| Crystal | Symmetry | Functional | Remark | Magnetization M [μ_B/atom] |
|---|---|---|---|---|
| Ca₂SnO₄ | Pbam | r²SCAN | - | 0.00 |
| ZnAuGaSe3 | Cm | r2SCAN+rVV10 | - | 0.00 |
| Nd₂InNbO₇ | Imma | r2SCAN+rVV10 | 4f moments left out | 0.00 |
| Ca₂YSbO₆ | P2₁/c | r²SCAN | - | 0.00 |
| ordered CdSnAs₀.₅P₁.₅ | C2 | r2SCAN+rVV10 | - | 0.00 |
| TlSc(SO₄)₂ | P3̄m1 | r2SCAN+rVV10 | - | 0.00 |
| L21 PrAg₂In | - | r²SCAN | 4f moments left out | 0.00 |
| wurtz-kesterite Li₂ZnSnS₄ | - | r²SCAN | - | 0.00 |
| NaRa₃Ti₅Ta₃O₂₁ | Cmc2₁ | r²SCAN | - | 0.00 |
| Ta3Se2 | I4/mmm | vdW-DF-cx | - | 0.00 |
| β-ZnB₄O₇ | - | r²SCAN | - | 0.00 |
| ZnSn2Sb3 | P-4m2 | r2SCAN+rVV10 | - | 0.00 |
| Y₅MgTe₄ | I4/m | r2SCAN+rVV10 | - | 0.00 |
| In₄SnO₈ | C2/m | HSE | - | 0.00 |
| SnSe₂ | Fdd2 | HSE06+D3 | - | 0.00 |
| LiIrF₆ | R3̄ | r²SCAN | - | 0.00 |
| AlHf₃N₄ | Pm3̄m | r²SCAN | - | 0.00 |
| GaAl7O12 | R-3 | r²SCAN | - | 0.00 |
| MgPdBi₂ | P4/nmm | r2SCAN+rVV10 | - | 0.00 |
| CsCl-type MgPd | Pm3̄m | r²SCAN | - | 0.00 |
| LaMnFeGe2 | I-4m2 | r²SCAN | - | 0.00 |
| Y₃ScO₆ | R3̄ | HSE | - | 0.00 |
| TaNi₅ | Cmmm | r2SCAN+rVV10 | - | 0.00 |
| KInO₂ | R3̄m | HSE06+D3 | - | 0.00 |
| Y3Ir | Pnma | r²SCAN | - | 0.00 |
| cubic perovskite SrMoO₃ | - | r²SCAN | - | 0.00 |
| Rb₂BaOsO₆ | R3̄ | r²SCAN | - | 0.00 |
| Sn₅Se₇ | C2/m | r2SCAN+rVV10 | - | 0.00 |
| α-MnMoO4 | C2/m | r2SCANh | - | 0.00 |
| TcP₃ | Pnma | r²SCAN | - | 0.00 |
| Ca₂GeO₄ | Pnma | PBE0 | - | 0.00 |
| scheelite-type SmAsO₄ | - | HSE | 4f moments left out | 0.00 |